Calculated properties

Calculations on the Cd-Sn pair (Cd$_\text{In}$–Sn$_\text{In}$) in indium phosphide (charge 0, atom: Sn with 4 P at 2.50 to 2.53 Å, part of the defect) with HSE06 ΔSCF on r²SCAN geometries (remark: such values missed their lab check, which had only other elements; one k-point can split like atoms by about 0.3 eV) yield a core-level Sn 3d binding-energy shift (relative to Sn on In's site at charge +1) of -0.30 eV. With HSE06 ΔSCF on r²SCAN geometries, we obtain for the Sb-Sn pair (Sb$_\text{Ge}$–Sn$_\text{Ge}$) in germanium (at the measured lattice, charge +1, atom: Sn with 3 Ge at 2.58 Å and 1 Sb at 2.76 Å, part of the defect) (remark: such values missed their lab check, which had only other elements; one k-point can split like atoms by about 0.3 eV) a core-level Sn 3d binding-energy shift (relative to Sn on Ge's site at charge 0) of 0.44 eV.